Simulation summary

Q: What does r2SCAN meta-GGA give for the (100) surface plane of cubic Laves phase NaAu2 (terminated by Na over 2 Au)?
A: The work function is 3.0 eV.

Task: estimate the r2SCAN meta-GGA result for the (100) surface plane of Ce1 Sn3 (Pm-3m, No. 221) (terminated by CeSn over 2 Sn).
Answer: work function 3.3 eV

Task: estimate the r2SCAN meta-GGA result for the (110) surface plane of Al1 Nb2 (P42/mnm, No. 136) (terminated by 2 Al over Nb).
Answer: work function 4.3 eV

Task: estimate the r2SCAN meta-GGA result for the (112) surface of LaCuAl3 (I4mm) (ending in Cu over LaAl2).
Answer: work function 3.7 eV

Task: estimate the r2SCAN meta-GGA result for the (100) surface plane of Ca1 Pt1 Sn1 (Pnma, No. 62) (terminated by Ca over Sn).
Answer: work function 2.7 eV

Q: What does r²SCAN+rVV10 give for the (10-2) surface plane of calcium diantimonide (P21/m, No. 11) (terminated by Sb over Sb and Ca)?
A: The work function is 3.7 eV.

Q: What does r2SCAN meta-GGA give for the (110) surface plane of cubic Laves phase LuAl2 (Fd-3m, No. 227) (terminated by Al over LuAl)?
A: The work function is 4.4 eV.

Task: estimate the r2SCAN meta-GGA result for the (101) surface plane of As2 Ba1 Cu6 (P4/mmm, No. 123) (terminated by As over Cu).
Answer: work function 4.1 eV